First-principles data

TPSS predicts that C2Si3 (space group C2/m) (remark: doubtful: it includes the strain energy of another functional's geometry) has a formation energy of 0.3 eV/atom. MACE-MPA-0 (machine-learned potential) predicts that willemite-II Si3N4 (space group I-43d) has a formation energy of -1.0 eV/atom. In the lab, Si3N4 (β, P63) shows a formation enthalpy of -827.8 kJ/mol.